Computed values

Calculations on an O vacancy that has trapped two H in amorphous In–Ga–Zn oxide of composition In:Ga:Zn = 2:1:2 (Fermi level at the conduction-band minimum, relative to ½O2 and ½H2) with DFT-HSE06 (remark: a learned potential made the glass; not checked against measurements) yield a formation energy standard deviation among defect sites, charge +2 of 0.44 eV and a formation energy standard deviation among defect sites, charge 0 of 0.33 eV. Calculations on an O atom (bonded to 2 Si at 1.60 to 1.61 Å with an angle of 129°; 5.3 Å into the amorphous SiO2 from the interface) in a stack of SiO2/Si(001) with HSE06 ΔSCF (remark: atoms' shifts narrowly missed their lab check; one small model of the interface) yield a core-level shift (CLS) of O 1s from its mean binding energy at interior sites of the amorphous SiO2 of -0.10 eV.